1. CuAl$_{5}$ [P4/mmm, no. 123], (101)-oriented surface, slab thickness = 5.4 Å: r²SCAN density of states within about 0.2 eV of the Fermi level 0.446 states/eV per atom
2. LiCl [P4$_{2}$/mnm, no. 136], (100)-oriented surface, slab thickness = 13.1 Å: LDA ionization energy 7.70 eV
3. Ti2NbGe6, (001) film, about 14 Å thick ({0001} on the underlying hexagonal axes), with Mo for the outermost Ti: HISS computed band gap 0.00 eV
4. Ba$_{3}$Lu$_{2}$O$_{6}$ [I4/mmm, no. 139]: EV93 computed smallest direct gap 3.005 eV
5. Ga2SSe2 [Imm2], neutral Ga vacancy, 45-atom cell: vdW-DF2 net spin moment of the cell 1 μB, largest spin moment on one atom 0.402 μB
6. TaW [P4/nmm, no. 129], Nb$_\text{Ta}$ defect, on 1 of 16 sublattice sites: HSE06 substitution energy 0.09 eV
7. MgSc$_{4}$Ag, (101) thin film, about 13 Å thick, with yttrium in place of the outermost scandium: PBEsol+SOC density of states within about 0.2 eV of the Fermi level 1.642 states/eV per atom
8. Y$_{2}$IrSi [C2, no. 5]: r2SCAN+SOC density of states within about 0.4 eV of the Fermi level 0.675 states/eV per atom
9. Mn$_{3}$Cr$_{2}$Fe$_{3}$Co$_{3}$Si$_{5}$ [R3m, no. 160]: PBEsol (remark: doubtful) net moment 0.50 μB/atom
10. AsSb$_{4}$P [Cm, no. 8]: HSE06+D3(BJ) computed band gap 0.45 eV
11. Ba$_{2}$CuH$_{6}$ [I4/mmm, no. 139]: HSE06 density of states within about 0.4 eV of the Fermi level 0.091 states/eV per atom
12. Hf$_{3}$Co [Cmcm, no. 63], neutral V$_\text{Co}$ defect, 24-atom cell, Co-rich growth conditions: PBEsol defect formation energy 1.64 eV
13. ordered Sc$_{0.4}$In$_{0.2}$Al$_{0.4}$N [Imm2, no. 44], neutral V$_\text{Sc}$ defect (site 2 of 2), supercell size: 50 atoms: TASK computed widest gap near the Fermi level 2.572 eV, computed gap between filled and empty levels 0.000 eV
14. Cs$_{2}$PtF$_{6}$ [Fm$\bar{3}$m, no. 225], Cu$_\text{Pt}$ defect, on 1 of 4 sublattice sites: PBEsol (remark: doubtful: the moment doesn't fit the electron count, so bands are partly filled on this k-mesh) net spin moment of the cell 1.489 μB, largest spin moment on one atom 0.774 μB
15. Mn$_{2}$VS$_{4}$ [C2/m, no. 12]: PBEsol net moment 0.73 μB/atom
16. TaNb [Fd-3m]: r2SCAN+SOC density of states within about 0.4 eV of the Fermi level 1.368 states/eV per atom